First-principles data

NbWS$_{2}$Te$_{2}$ in Cm, #8, ultrathin sheet, 2-layer stack
functional: r²SCAN+D3(BJ)-ATM
cleaving energy: 0.39 J m-2